Calculated properties

r²SCAN+rVV10 predicts that BeSrI$_{4}$ (I4$_{1}$/amd) has a density of 4.29 g/cm³, an energy above competing phases of 53 meV/atom and a cohesive energy of 3.19 eV/atom.